formula  symmetry  functional  remark  top zone-centre optical mode [1/cm]
TiRu4Al3  P4/mmm, no. 123  PET-OMat-S (machine-learned potential)  without LO-TO splitting  334